First-principles data

[DFT-PBEsol] lithium aluminum disulfide (space group P3m1, #156): electron effective mass m* = 0.56 m_0
[WC] calcite-type magnesium carbonate, +1.5% biaxial strain in the (0001) plane: electron effective mass m* = 1.19 m_0
[WC] Na2CaHfTe4 (space group P2/m, #10) (remark: doubtful: the gap is so narrow that the bands may be inverted): electron effective mass m* = 0.31 m_0
[DFT-r2SCAN] MgCd2Zn2O5 (space group Imm2, #44): electron effective mass m* = 0.18 m_0
[r2SCAN+D3(BJ)] Li2MgZnH6 (space group R3): electron effective mass m* = 0.42 m_0
[DFT-r2SCAN] Mg4SiGeO8 (space group F-43m, #216): electron effective mass m* = 0.38 m_0
[LDA+U] AuIrO2 (space group P63/mmc): electron effective mass m* = 0.64 m_0
[BLYP] Cs2MgI4 (space group I4/mmm): electron effective mass m* = 0.44 m_0
[DFT-r2SCAN] PbZnSSe (space group P3m1): electron effective mass m* = 0.22 m_0
[DFT (LDA)] SnBiO2I (space group I4mm, #107): electron effective mass m* = 0.23 m_0
[DFT-r2SCAN] AcAg2BSe4 (space group I222, #23): electron effective mass m* = 0.48 m_0
[DFT-r2SCAN] InAl2P2Sb (space group Cm, #8) (remark: doubtful): electron effective mass m* = 0.35 m_0